Calculated properties

- Co3Ni3GeSi5 (Pmm2): revTPSS net magnetic moment μ 0.12 Bohr magnetons per atom